| Formula | System | Method | Remark | Result |
|---|---|---|---|---|
| CO2 on the (111) surface of rhodium precovered with 11.9 fluorine atoms per nm² | 1.01 nm² of surface per periodic cell | rev-vdW-DF2 | - | adsorbate net charge from Bader charge analysis 0.10 e; adsorbate-induced work function change -0.37 eV; highest harmonic vibrational frequency of the adsorbate 2341 cm⁻¹ |
| Co(0001) with adsorbed CH3N(CH2)CHCH(O)N(CH3)CH3 | - | rev-vdW-DF2 | - | adsorbate net charge from Bader charge analysis -0.98 e; ΔWF on adsorption, 0.85 nm² per adsorbate -1.58 eV; highest harmonic vibrational frequency of the adsorbate 3046 cm⁻¹ |
| adsorbed cyclo-CCHCHCH(O)CHCH on the (110) surface of molybdenum | - | rev-vdW-DF2 | - | adsorbate net charge from Bader charge analysis -1.94 e; ΔWF on adsorption, 1.12 nm² per adsorbate -0.50 eV; highest harmonic vibrational frequency of the adsorbate 3043 cm⁻¹ |
| MoO2Cl2_ad on the Si termination of tetragonal MoSi2(112) already bearing O adatoms at an areal density of 7.3 nm⁻² | 1.24 nm² of surface per periodic cell | rev-vdW-DF2 | the surface itself rearranges; an adsorbed state may be short-lived; it may split as it lands; the layer has a lower arrangement that the search missed; may include a further rebuilding of the surface | adsorbate net charge from Bader charge analysis -2.91 e; adsorbate-induced work function change 0.20 eV; highest harmonic vibrational frequency of the adsorbate 710 cm⁻¹ |
| Al(CH3)2 adsorbed on Al-terminated γ-TiAl(110) | - | rev-vdW-DF2 | some starts fell apart, so it may be short-lived | adsorbate net charge from Bader charge analysis -0.07 e; ΔWF on adsorption, 1.37 nm² per adsorbate 0.17 eV; highest harmonic vibrational frequency of the adsorbate 3007 cm⁻¹ |
| GeH4 adsorbed on silanol-terminated α-quartz SiO2(0001), 9.7 geminal Si–OH nm⁻² | 0.70 intact molecules per nm² | r2SCAN+rVV10 | - | Q_Bader(adsorbate), net 0.01 e; adsorption-induced change in vacuum level, ΔE_vac -0.04 eV |
| Cl2 adsorbate on hexagonal La2O3(0001) bearing 10.0 OH per nm² from hydroxylation | 0.83 intact molecules per nm² | r2SCAN+rVV10 | one of several forms of this termination; the surface is metastable, as it has a lower form; at best metastable, as a reacted form is lower in r2SCAN+rVV10; a bond of the surface opens | Q_Bader(adsorbate), net -0.38 e; adsorption-induced change in vacuum level, ΔE_vac 1.02 eV |
| AlEt3 adsorbed on Ru(0001), with a quarter layer of O in hcp hollows (2×2) | coverage 0.99 per nm², intact | r2SCAN+rVV10 | - | Q_Bader(adsorbate), net 0.26 e; work function shift upon adsorption -0.59 eV |
| MeCp-precovered Ir(111) (1.9 ligands/nm²) with adsorbed HCOO | 1.61 nm² of surface per periodic cell | rev-vdW-DF2 | - | adsorbate net charge from Bader charge analysis -0.57 e; adsorbate-induced work function change -0.14 eV; highest harmonic vibrational frequency of the adsorbate 2922 cm⁻¹ |
| SiMe4 adsorbed on bare β-Ga2O3(010) | coverage 0.73 per nm², intact | r2SCAN+rVV10 | the surface is metastable, as it has a lower form | Q_Bader(adsorbate), net 0.12 e; adsorption-induced change in vacuum level, ΔE_vac -0.81 eV |
| HfCl4 on clean monoclinic ZrO2(001) | 0.93 intact molecules per nm² | r2SCAN+rVV10 | partly dissociated, with a bond stretched by over 18%; the surface is metastable, as it has a lower form; a bond of the surface opens | Q_Bader(adsorbate), net -0.14 e; adsorption-induced change in vacuum level, ΔE_vac 0.91 eV |
| CH3C(CH2)NCH adsorbed on Si-terminated CoSi2(111) | - | rev-vdW-DF2 | - | adsorbate net charge from Bader charge analysis -1.12 e; ΔWF on adsorption, 1.12 nm² per adsorbate -0.64 eV; highest harmonic vibrational frequency of the adsorbate 3052 cm⁻¹ |
| Ti(NMe2)4 adsorbed on hydroxylated bixbyite Y2O3(111), with 3.1 bridging OH per nm² | 0.52 intact molecules per nm² | r2SCAN+rVV10 | - | Q_Bader(adsorbate), net -0.18 e; adsorption-induced change in vacuum level, ΔE_vac 0.08 eV |
| SiMe3(NMe2) adsorbed on bare monoclinic HfO2(-111) | 0.76 intact molecules per nm² | r2SCAN+rVV10 | - | Q_Bader(adsorbate), net 0.06 e; adsorption-induced change in vacuum level, ΔE_vac -0.87 eV |
| Me-amd adsorbed on Ni/Si-terminated NiSi(010) (axes b < a < c) | Me-amd: N,N'-dimethylacetamidinate | rev-vdW-DF2 | - | adsorbate net charge from Bader charge analysis -0.88 e; ΔWF on adsorption, 1.16 nm² per adsorbate -1.45 eV; highest harmonic vibrational frequency of the adsorbate 3083 cm⁻¹ |
| SiH2 adsorbed on the clean W(110) surface | 0.88 intact molecules per nm² | r2SCAN+rVV10 | at best metastable, as a reacted form is lower in r2SCAN+rVV10 | Q_Bader(adsorbate), net -0.48 e; work function shift upon adsorption -0.15 eV |